First-principles data

Q: What does r2SCAN+rVV10 give for one N2 molecule in vitreous Ga2O3 (min.-energy site, 1 cell, d(center–nearest atom) = 2.36 Å in pristine glass, min. contact d(N···O) = 2.37 Å) (remark: not checked against measurements; a learned potential made the glass)?
A: The energy of solution from the gas phase (negative if energetically favourable) is 0.78 eV and the ZPE correction to E_sol is 0.07 eV.

Q: What does PBEsol on r2SCAN geometries give for the In interstitial (In_{i}) in Ti5Si3 (P6_3/mcm) (remark: not checked against measurements; it pushes an atom of Si off its site)?
A: The In defect formation energy (reference: elemental bulk In) is 1.64 eV.

Task: estimate the r2SCAN result for an additional rhodium atom in the amorphous ZrSiO4 matrix (net charge +2, Fermi energy at midgap, cell average over ground-state sites) (remark: not checked against measurements; a learned potential made the glass).
Answer: solution energy with respect to elemental bulk Rh 2.26 eV and E_sol (ref. free Rh atom) -3.15 eV

Q: What does PBEsol on r2SCAN geometries give for an extra Nb atom in hydrogenated amorphous silicon nitride (SiN:H) with 20% H (charge +4, Fermi level at mid-gap, mean over cells' lowest sites) (remark: not checked against measurements; the glass is a bond-switching model; the guest binds to a flaw of the glass in some cells)?
A: The solution energy with respect to elemental bulk Nb is 6.25 eV and the E_sol (ref. free Nb atom) is -1.46 eV.